## Sr-Sn co-doped h-BN-like AlN (12.5% Sr, 12.5% Sn of cation sites), constrained to be planar, stress-free, one quasi-random Al36Sr6Sn6N48 cell
r2SCAN+rVV10 results
remark: not checked against measurements
energy above the wurtzite phase: 276.0 meV per formula unit

## Li-Si codoped zincblende GaN with 12.5% and 25% of the cations replaced, respectively, stress-free, one quasi-random Ga30Si12Li6N48 cell
GGA-PBEsol results
remark: not checked against measurements
energy above the wurtzite phase: 40.5 meV per formula unit

## Ga-La co-doped h-BN-like AlN (16.7% Ga, 16.7% La of cation sites), constrained to be planar, stress-free, one quasi-random Al32Ga8La8N48 cell
r²SCAN results
remark: not checked against measurements
energy above the wurtzite phase: 347.9 meV per formula unit

## Be-Ti co-doped h-BN-like AlN (12.5% Be, 12.5% Ti of cation sites), constrained to be planar, stress-free, one quasi-random Al36Be6Ti6N48 cell
HSE06 on r2SCAN+rVV10 geometries results
remark: not checked against measurements
energy above the wurtzite phase: 146.0 meV per formula unit

## layered hexagonal (held flat) AlN with Mg on 37.5% of the cation sites and Mo on 12.5% of the cation sites, stress-free, one quasi-random Al24Mg18Mo6N48 cell
LDA results
remark: not checked against measurements; an electronic state is unsure; a structure has almost no gap, so the k-mesh may be too coarse; sensitive to the k-mesh or electronic state
energy above the wurtzite phase: -20.4 meV per formula unit

## Zn-Ge co-doped h-BN-like AlN (8.33% Zn, 8.33% Ge of cation sites), constrained to be planar, stress-free, one quasi-random Al40Zn4Ge4N48 cell
r²SCAN results
remark: not checked against measurements
energy above the wurtzite phase: 279.2 meV per formula unit

## rock salt ZnO with Se on 8.33% of the anion sites, stress-free, Zn48O44Se4 cell
GGA-PBEsol results
remark: the same calculation in r2SCAN+rVV10 missed its lab check
energy above the wurtzite phase: 287.5 meV per formula unit

## rock-salt AlN co-doped with 4.17 at.% B and 4.17 at.% Lu (cation basis), stress-free, one quasi-random Al44B2Lu2N48 cell
r²SCAN results
remark: the same calculation in r2SCAN+rVV10 missed its lab check
energy above the wurtzite phase: 377.0 meV per formula unit